Computed values

1. oxygen interstitial (O_i) in amorphous Ga₂O₃: HSE06 (relaxed in HSE06) (remark: a learned potential made the glass; not checked against measurements, and a related check on crystals missed) standard deviation over sites of the effective correlation energy U 0.35 eV
2. Nb1 Rh1 Si1 (Pnma), r2SCAN-optimized geometry with lattice parameters b < a < c: GGA-PBEsol average Fermi velocity 2.99 ×10⁵ m/s
3. a-InGaZnO₄ model prepared by cooling at 3 K/ps, O atom (bonded to 1 In, 1 Ga and 2 Zn; 3.75 Å from the defect) at an O vacancy (charge +2; the missing O was bonded to 3 Ga; nearest metals Ga at 1.7 Å, Ga at 2.1 Å, Ga at 2.7 Å, Ga at 2.7 Å and In at 3.3 Å): r²SCAN (remark: such values missed their lab check; a learned potential made the glass; includes a lasting rearrangement of the glass) C_Q(¹⁷O) -3.28 MHz, asymmetry parameter of the nuclear quadrupole interaction 0.86
4. aqueous [In(HPO4)(H2O)5]⁺, octahedral, singlet, ligand bound by 1 phosphoryl O, protonated at phosphoryl O; ligand, in any protonation state: phosphate: B3LYP-D4/C-PCM with no outer waters d(O–H) of the most positively charged hydrogen 0.974 Å, zero point energy EZP 397.6 kJ/mol, coordination number of In 6
5. SiCl₃F* on Si-terminated C54-TiSi₂(111): rev-vdW-DF2 (remark: this method missed its lab check) Ead (negative = bound) -0.37 eV, formation energy relative to HF(g), SiH₄(g), HCl(g) and H₂(g) -4.01 eV
6. isolated system of one neutral krypton atom and one neutral osmium atom, vs. Ecm, classical scattering on the repulsive part of V(r), lowest state found: scalar-relativistic Hartree-Fock (remark: not checked against measurements) momentum-transfer cross section at 100 eV 5.10 Å², momentum-transfer cross section at 300 eV 3.27 Å², momentum-transfer cross section at 1000 eV 1.84 Å², momentum-transfer cross section at 3000 eV 1.01 Å²
7. gaseous triethoxoantimony (Sb(OEt)3), C atom (bonded to 2 H, O and C; one of 3 alike), free gas-phase molecule: RPBE ΔSCF on r2SCAN+rVV10 geometries (remark: its lab check passed, but lacked some of these elements) C 1s core-electron binding energy (CEBE) relative to vacuum after calibration to a single measured line 291.65 eV, C 1s core-level shift with respect to C bound to 4 H atoms in gaseous CH₄ 0.81 eV
8. Cu lattice-matched in-plane to an Mo(110) substrate: RPBE (remark: the same calculation in r2SCAN+rVV10 missed its lab check on wetting) formation energy per atom of monolayer 1 relative to the unstrained bulk metal (negative = wetting) -0.27 eV, formation energy per atom of monolayer 2 relative to the unstrained bulk metal 0.08 eV, formation energy per atom of monolayer 3 relative to the unstrained bulk metal 0.13 eV, formation energy of the first monolayer per unit area, from the bulk metal and the bare substrate -0.61 J/m^2, cohesive energy per atom of the first monolayer on the substrate, including film–substrate bonding, vs. free atoms (positive = bound) 3.31 eV, first-monolayer subsurface energy relative to the surface overlayer, per atom (negative if burial is favoured) 1.13 eV